[DFT (r2SCAN)] Si vacancy near the interface of an Al2O3 layer on 4H-SiC(0001), 5.9 Å into the 4H-SiC from interface 1, the Si face, (0001), of 4H-SiC against Al2O3, at a site bonded to 4 C, Fermi level at the VBM of 4H-SiC, against Si (remark: one site in one model; the defect moves or rebonds away from this site; not checked against measurements): formation energy, charge state +2 = 4.76 eV, formation energy, charge state +1 = 5.74 eV, formation energy, charge state 0 = 7.37 eV
[PBEsol on HSE06 geometries] zinc-blende silicon carbide, Au substitutional on Si (Au_Si), 3C polytype, charge +1, spin 1, about C1 symmetry, nucleus: C with 3 Si at 1.86 to 1.89 Å and 1 Au at 2.11 Å, 3.46 Å from the atom with the most spin (remark: the ground state is unsure): carbon-13 contact hyperfine coupling = 8.83 MHz, dipolar ¹³C hyperfine coupling constant T (A∥ = a_iso + 2T) = 10.7 MHz, spin density integrated over the atom's Voronoi cell = 0.255 electrons